Simulation summary

LAK on r2SCAN geometries predicts that an O atom (bonded to 2 Ga and 1 Zn; 3.33 Å from the defect) at interstitial H (charge -1; as a hydroxyl; nearest metals Ga at 2.4 Å, Zn at 2.5 Å, Zn at 2.6 Å, Zn at 2.6 Å and Ga at 2.7 Å) in amorphous Ga-Zn-O with Ga:Zn = 2:1 (remark: such values missed their lab check; a learned potential made the glass; metals trap two of the electrons; includes a lasting rearrangement of the glass) has a quadrupole coupling C_Q of ¹⁷O of 4.95 MHz. HSE06 on r2SCAN geometries gives an O atom (of a hydroxyl; neighbours Ga at 2.01 Å (which has 4 O), Ga at 2.01 Å (3 O); H at 0.970 Å; 0.97 Å from the defect) at interstitial H (charge -1; as a hydroxyl; nearest metals Ga at 2.4 Å, Ga at 2.5 Å, Ga at 2.6 Å, Ga at 3.1 Å and Ga at 3.2 Å) in amorphous Ga-Zn-O with Ga:Zn = 5:1 (remark: such values missed their lab check; a learned potential made the glass; metals trap two of the electrons; includes a lasting rearrangement of the glass) a quadrupole coupling C_Q of ¹⁷O of -6.77 MHz and a field-gradient asymmetry η of 0.44.